Q: What does PBE0-D3(BJ) give for gaseous MoF5(NHtBu)?
A: The magnitude of the dipole moment is 5.58 D, the HOMO energy, E_HOMO is -8.66 eV, the computed ΔE_HOMO-LUMO is 4.27 eV, the zero-point vibrational correction is 396.4 kJ mol⁻¹, the standard-state entropy at 298 K is 483 J/(mol K) and the harmonic frequency of the mode with the highest IR intensity is 726 1/cm.

Task: estimate the PBE0-D3(BJ) result for gaseous Ge(NH2)4.
Answer: magnitude of the dipole moment 0.00 D, HOMO energy, E_HOMO -6.97 eV, computed ΔE_HOMO-LUMO 6.47 eV, zero-point vibrational correction 275.3 kJ mol⁻¹, standard-state entropy at 298 K 356 J/(mol K) and harmonic frequency of the mode with the highest IR intensity 542 1/cm

Task: estimate the ωB97M-V without VV10//ωB97X-D3(BJ) result for gaseous AsOI (name: iodooxoarsenic).
Answer: magnitude of the dipole moment 2.61 D

Q: What does ωB97X-V give for gaseous Ru(C6H6)?
A: The permanent electric dipole moment (μ) is 0.64 D.